Simulation summary

## Si (Fd-3m), interstitial As at the 90° Shockley partial, Burgers vector 1/6⟨112⟩, line along ⟨110⟩, glide plane (111), core structure: glide set, with the double-period reconstruction, one defect per 15.4 Å of line
dielectric-dependent r²SCAN hybrid on r²SCAN geometries results
remark: the same calculation in r2SCAN missed its lab check; the core shifts or is rebuilt, so it depends on the defects' spacing
segregation energy to the dislocation for charge state 0, sign chosen so that positive means attraction: 3.03 eV

## carborundum (SiC) (P63mc), Al_Si at the C-core 90° Shockley partial in the basal plane, 4H polytype, Burgers vector 1/3⟨1-100⟩, line along ⟨11-20⟩, glide plane (0001), core structure: glide set, with the single-period reconstruction, one defect per 12.3 Å of line
HSE06 on r²SCAN geometries results
remark: the same calculation in r2SCAN missed its lab check in Si
Eb to the dislocation (Eb > 0 attractive), EF − E_VBM = 0.51 eV: 0.70 eV
Eb to the dislocation (Eb > 0 attractive), EF − E_VBM = 2.61 eV: 0.47 eV

## gallium monoarsenide (GaAs) (F-43m), Cu interstitial at the Ga core of the vacancy-type Frank partial, Burgers vector b = 1/3⟨111⟩, dislocation line ∥ ⟨110⟩, stacking fault plane (111), most stable core found, defect spacing along the line 16.0 Å
DFT (r2SCAN) results
remark: this method missed its lab check in Si; includes the potential of a charged line, which depends on the cell
Eb to the dislocation (Eb > 0 attractive), EF − E_VBM = 0.09 eV: 0.72 eV
Eb to the dislocation (Eb > 0 attractive), EF − E_VBM = 0.85 eV: 1.18 eV